Computed values

Compound, Space group, Case, Method, Result
Sc-Ir-Zn compound Sc2Ir2Zn, Immm, -, DFT (r2SCAN), density of states within about 0.2 eV of the Fermi level 0.505 states/eV per atom
BaSr2Ca3, P4/mmm, +1% biaxial strain in the (100) plane, DFT (r2SCAN), "density of states within about 0.2 eV of the Fermi level 1.466 states/eV per atom; energy relative to the unstrained cell 0.133 meV/atom; mean in-plane stress, positive in tension 0.003 GPa"
TaW3, Immm, "+3% biaxial strain in the (100) plane, other dimensions held", LAK, density of states within about 0.2 eV of the Fermi level 0.383 states/eV per atom; mean Fermi velocity 6.763 10⁵ m/s
Lu3ZrAs4 (lutetium zirconium arsenide), Cmmm, at the lattice parameters of Y3ZrAs4, DFT (r2SCAN), density of states within about 0.2 eV of the Fermi level 0.242 states/eV per atom; shear modulus (Hill average) 59.65 GPa; Young's modulus (Hill average) 141.8 GPa; Poisson's ratio (Hill average) 0.188; longitudinal speed of sound in a polycrystal 4.368 km/s; transverse speed of sound in a polycrystal 2.707 km/s